crystal	space group	case	functional	remark	energy relative to the I-42m order [meV/atom]
Zn4S2SeTe	Ama2	-	PBEsol	doubtful: it relaxed to a cell whose proportions differ from the given one's by over 8%	10.23
Cd<sub>2</sub>SnGeAs<sub>4</sub>	C2	-	vdW-DF-cx	doubtful: it includes the strain energy of another functional's geometry	-33.55
MgCdHg<sub>2</sub>Se<sub>4</sub>	Pmm2	-	PBEsol+D3	doubtful: it includes the strain energy of another functional's geometry	-0.872
Cu<sub>2</sub>BiScSe<sub>4</sub>	Amm2	-	PBEsol	-	-4.175
Cu<sub>2</sub>ZnGaTe<sub>4</sub>	Ama2	-	HSE06	doubtful: it includes the strain energy of another functional's geometry	5.953
CuCd<sub>2</sub>ScTe<sub>4</sub>	Aem2	-	HSE06	-	4.990
K<sub>2</sub>HgSiTe<sub>4</sub>	P4<sub>2</sub>/mcm	P-42m atomic arrangement with 0% mixed pairs	LDA	doubtful: it includes the strain energy of another functional's geometry	45.51
MgGa2SnN4	Amm2	-	r²SCANh	doubtful: it includes the strain energy of another functional's geometry	66.54
Cd<sub>4</sub>AsSe<sub>2</sub>I	Ama2	-	LDA	doubtful: it includes the strain energy of another functional's geometry	6.670
Rb<sub>2</sub>ZnGeSe<sub>4</sub>	P4/nbm	-	PBEsol+D3(BJ)	doubtful: it includes the strain energy of another functional's geometry	9.056
Na<sub>2</sub>InGaTe<sub>4</sub>	Pmm2	-	PBEsol	-	4.392
Cd<sub>2</sub>GeSe<sub>4</sub>	Ama2	-	LAK	doubtful: it includes the strain energy of another functional's geometry	112.4
Cu<sub>2</sub>CrSe<sub>4</sub>	C2	-	SevenNet-0 (machine-learned potential)	doubtful: it includes the strain energy of another functional's geometry	69.98
AgHg2InSe4	C2	-	PBEsol	-	1.692
BaAg<sub>2</sub>SnSe<sub>4</sub>	P-42c	-	MS1	doubtful: it includes the strain energy of another functional's geometry	131.6
Ag<sub>2</sub>CdSiTe<sub>4</sub>	Ama2	-	optPBE-vdW	doubtful: it includes the strain energy of another functional's geometry	83.74
Mg<sub>2</sub>CuGaSe<sub>4</sub>	C2	-	PET-MAD-S 1.6 (machine-learned potential)	-	-4.073
Cu<sub>2</sub>HgGeTe<sub>4</sub>	C2	-	r²SCANh	doubtful: it includes the strain energy of another functional's geometry	16.89
AgFe<sub>2</sub>GaTe<sub>4</sub>	P1	-	HSE06	not the ground state; doubtful: it includes the strain energy of another functional's geometry	13.08
MgCd<sub>3</sub>Te<sub>4</sub>	Amm2	-	r²SCAN+D4	doubtful: it includes the strain energy of another functional's geometry	0.004
Ag<sub>3</sub>AlS<sub>4</sub>	Pmm2	-	r²SCAN-L	doubtful: it includes the strain energy of another functional's geometry	16.99
BaLi<sub>2</sub>GeS<sub>4</sub>	I-4	-	PET-OMat-S (machine-learned potential)	-	150.1
CuGa<sub>2</sub>Te<sub>4</sub>	Aem2	-	HSE06	doubtful: it includes the strain energy of another functional's geometry	10.38
Cu<sub>2</sub>ZnSiTe<sub>4</sub>	Aem2	-	PBE0	doubtful: it includes the strain energy of another functional's geometry	4.965